With LAK, we obtain for S on the Cl site (site 2 of 2) in rubidium chloride (RbCl) in R3m, No. 160 (dopant: S, 7.14%) a total magnetization of the cell of 1 μ_B.
Calculations on Sn on the Sb site in VSbO5 in C2/c, No. 15 (site fraction 1/4) with LDA yield a total magnetization of the cell of 1 μ_B and a largest single-site spin moment (m_max) of 0.304 μ_B.
Calculations on a neutral vacant S site (site 3 of 5) in a sheet of Hf2TiS5Se (cell size N_atoms = 27) with r²SCAN+D3(BJ)-ATM yield a total magnetization of the cell of 2 μ_B and a largest single-site spin moment (m_max) of 0.452 μ_B.
Calculations on V substituting for Sn in SnGeSi2O8 in P2 (1 in 4) with PBEsol yield a total magnetization of the cell of 1 μ_B and a largest single-site spin moment (m_max) of 0.831 μ_B.
With PBEsol, we obtain for S substituting for Ga in Ga2Te5 in I4/m (1 in 8) (remark: doubtful) a total magnetization of the cell of 0.492 μ_B and a largest single-site spin moment (m_max) of 0.051 μ_B.
Calculations on Na on the Y site in yttrium orthovanadate (YVO4) in I41/amd, No. 141 (site fraction 1/6) with r2SCAN yield a total magnetization of the cell of 2 μ_B and a largest single-site spin moment (m_max) of 0.177 μ_B.
Calculations on Zn on the Ga site (site 1 of 6) in ordered GaTe0.5S0.5 in Cm, No. 8 (site fraction 1/18) with PBEsol+D3 (remark: doubtful) yield a total magnetization of the cell of 0.500 μ_B and a largest single-site spin moment (m_max) of 0.063 μ_B.
Calculations on Sb on the Sn site in CrSnO2 in P63/mmc, No. 194 (site fraction 1/8) with HSE12s yield a total magnetization of the cell of 23.7 μ_B and a largest single-site spin moment (m_max) of 2.694 μ_B.
With mTASK, we obtain for Cl substituting for O (site 3 of 4) in Na2Ca2C3O9 in Amm2 (11.1% Cl) a total magnetization of the cell of 1 μ_B and a largest single-site spin moment (m_max) of 0.354 μ_B.
With r²SCAN+D3(BJ)-ATM, we obtain for a neutral interstitial Li atom in Ge2VF8 in C2/m, No. 12 (cell size N_atoms = 33) a total magnetization of the cell of 4 μ_B and a largest single-site spin moment (m_max) of 1.557 μ_B.
With r2SCAN, we obtain for Ge substituting for As in CaMgAsO4F in C2/c (1 in 4) a total magnetization of the cell of 1 μ_B and a largest single-site spin moment (m_max) of 0.434 μ_B.
With PBEsol+U, we obtain for Ti on the Sc site in Y2ScAlO6 in R-3, No. 148 (site fraction 1/4) a total magnetization of the cell of 1 μ_B and a largest single-site spin moment (m_max) of 0.844 μ_B.